Simulation summary

Al1 Ga2 In1 O6 (P-3m1, #164) by HSE06 → calculated band gap 3.9 eV
LaAuSb$_{2}$ (No. 129) by LDA (remark: doubtful: it includes the strain energy of another functional's geometry) → formation energy -0.8 eV per atom
Sr$_{2}$Pt$_{5}$Zn$_{5}$ (No. 38) by AM05 → density of states within about 0.4 eV of the Fermi level 0.383 states/eV per atom
Sc$_{5}$GaN$_{6}$ (No. 10) by PBEsol → volume 11 Å³ per atom
zinc blende ZnS, biaxial ε$_{∥}$ = +2.4%, (001) plane by Stillinger-Weber (force field) → energy relative to the unstrained cell 5.820 meV/atom, mean in-plane stress, positive in tension 2.024 GPa
hexagonal close-packed osmium, +2% uniaxial deformation along [11$\bar{2}$0], cell otherwise fixed by LDA → density of states within about 0.2 eV of the Fermi level 0.579 states/eV per atom, mean Fermi velocity 7.928 10⁵ m/s, energy relative to the unstrained cell 12.31 meV/atom, uniaxial stress, positive in tension 14.71 GPa
indium bismuthide (InBi) (No. 129) by PET-MAD-S 1.6 (machine-learned potential) (remark: doubtful: it includes the strain energy of another functional's geometry) → formation energy 0.0 eV per atom
TiAgAl$_{2}$ (No. 123), under an applied pressure of 1.5 GPa by EAM (force field) (remark: doubtful: it relaxed to a cell whose proportions differ from the given one's by over 8%) → lowest optical phonon at the zone centre (negative if imaginary) 123.8 cm⁻¹
Fe$_{2}$NiB$_{3}$ (No. 63) by MACE-MPA-0 (machine-learned potential) → lowest optical phonon at the zone centre (negative if imaginary) 145.5 cm⁻¹
Sc3InAl4N8 (R-3m) by rev-vdW-DF2 → calculated band gap 1.4 eV
ordered Ta$_{0.5}$Nb$_{0.5}$N (No. 12) by r2SCAN → volume 11 Å³ per atom
PtSn2S6 (P-3m1) by r2SCAN → calculated smallest direct gap 1.683 eV
MnCoPtPd (No. 25), -1% [100] uniaxial strain by PBE → net magnetic moment 0.0 μB per atom
BeTeO$_{4}$ (No. 82), +5.4% [100]/[001] shear strain by PBEsol → static dielectric constant 6
WSi$_{2}$O$_{6}$ (No. 21) by PBE (remark: doubtful: the gap is so narrow that the bands may be inverted) → mean electron effective mass 1.43 electron masses
α-GeTe (R3m) by r2SCAN → lowest optical phonon at the zone centre (negative if imaginary) 104.3 cm⁻¹
Pd$_{4}$Pt$_{2}$Si$_{3}$ (No. 38) by LDA → density of states within about 0.2 eV of the Fermi level 0.189 states/eV per atom
Y$_{3}$GaN$_{4}$ (No. 156) by PBE (remark: without LO-TO splitting) → highest zone-center phonon frequency 592 cm⁻¹
AuIn$_{2}$Sn$_{2}$Sb (No. 160), biaxial ε$_{∥}$ = -1.2%, (0001) plane by rev-vdW-DF2 → volume 29 Å³ per atom
CSi$_{2}$O$_{6}$ (No. 5) by SevenNet-l3i5 (machine-learned potential) → shear modulus (Hill average) 60.57 GPa, Young's modulus (Hill average) 142.1 GPa
ordered InSb$_{0.5}$P$_{0.5}$ (No. 115) by PBE → bulk modulus 46 GPa
CoCrS2Br2, sheet by PET-OMat-S (machine-learned potential) → formation energy -0.6 eV per atom
Zr$_{4}$AlN$_{3}$ (No. 194) by PBE (remark: without LO-TO splitting) → highest zone-center phonon frequency 517 cm⁻¹
Ni$_{3}$AgIn$_{2}$ (No. 107) by r2SCAN → density of states within about 0.2 eV of the Fermi level 0.606 states/eV per atom
Bi1 Ge1 Sb1 Te4 (#119) by PBE → formation energy 0.0 eV per atom
PbSi$_{3}$C$_{4}$ (No. 156) by PBEsol → formation energy 0.4 eV per atom
FePtNi$_{6}$ (No. 123), +3.38% [100]/[001] shear strain by PBEsol → density of states within about 0.2 eV of the Fermi level 1.226 states/eV per atom, spin polarisation near the Fermi level -61.65 %, largest spin moment on one atom 2.794 μB, energy relative to the unstrained cell 5.525 meV/atom, shear stress 4.733 GPa
cubic Laves phase HfCo$_{2}$ by r2SCAN → net magnetic moment 0.7 μB per atom
Mo$_{2}$Sn$_{3}$S$_{10}$ (No. 12), +2.4% [010] uniaxial strain by rev-vdW-DF2 → calculated band gap 0.0 eV
half-Heusler ScAuSn, +3% uniaxial deformation along [001], cell otherwise fixed by PBE (remark: doubtful: the gap is so narrow that the bands may be crossed or inverted) → calculated band gap 0.1 eV
Ga$_{2}$B$_{2}$AsPSb$_{2}$ (No. 6) by PET-OMat-S+D3(BJ) (machine-learned potential) → lowest optical phonon at the zone centre (negative if imaginary) 49.89 cm⁻¹
PbGe5C2 (P3m1), at 16 GPa by SCAN (remark: doubtful: the k-mesh, or the interpolation on it, may be too coarse) → density of states within about 0.2 eV of the Fermi level 0.251 states/eV per atom